First-principles data

Formula; Symmetry; System; Theory; Remark; Result; experiment
Be2Br3Cl; Cm, monoclinic; -; PBE+D3(BJ); -; "ρ 3.188 g/cm³; mean nearest-neighbour (NN) spacing 2.107 angstrom; unit-cell parameter a 11.69 angstrom; b-axis lattice constant 5.416 angstrom; unit cell dimension c 5.448 angstrom; conventional unit cell angle β 117.7 °"; -
rhombohedral perovskite BiAlO3(11-20) surface; -; film thickness 8.0 Å; PBEsol; -; valence band maximum below the vacuum level 5.74 eV; -
α-FeSO4; -; -; HSE06; -; max. atomic spin moment ms 3.723 Bohr magnetons; ordered moment 4.1 μB (CrVO4 type, for Fe)
Pd2TeSe3; P21, monoclinic; neutral antisite Pd on the Te sublattice (PdTe), 24-atom supercell, referenced to the pure elements; SCAN; doubtful: it includes the strain energy of another functional's geometry; energy of formation 2.00 eV; -
SnGeSi2O8; Pmmm, orthorhombic; In-on-Sn substitution (InSn), substituted fraction x = 1/4; PBE; -; "unit-cell parameter a 2.881 angstrom; b-axis lattice constant 6.320 angstrom; unit cell dimension c 6.404 angstrom; average bond length at the dopant site (6 nearest neighbors) 2.067 angstrom; lattice volume change on a per-atom basis 0.686 %"; -
Sn3Ge5S3Se5; Pm, monoclinic; sheet, 1L; rev-vdW-DF2; doubtful; electron affinity (EA) 4.05 eV; -
ZrGeO4; I41/a; (001) surface, 7.9 Å film; HSE06@PBE; -; electron affinity (EA) 3.14 eV; -
L12 Au3Ni; -; -; PBE; doubtful; N(E) within ~0.2 eV of EF 0.600 states/eV per atom; -
GaInAsBi(11-20) surface; R3m, rhombohedral; film thickness 4.5 Å; WC; -; valence band maximum below the vacuum level 4.78 eV; -
K2MgMnF6(110) surface; C2/m, monoclinic; film thickness 12.4 Å; r2SCAN; -; valence band maximum below the vacuum level 3.96 eV; -
Bi2InSbS2Te4; Pm, monoclinic; -; PBE+D3(BJ); -; "unit-cell parameter a 7.290 angstrom; b-axis lattice constant 4.175 angstrom; unit cell dimension c 9.969 angstrom; ρ 6.934 g/cm³; mean nearest-neighbour (NN) spacing 2.881 angstrom; conventional unit cell angle β 104.0 °"; -
As2Se3; R-3m, rhombohedral; sheet, 2-layer-thick film; LDA; -; cleavage energy Ecl 0.32 J/m2; -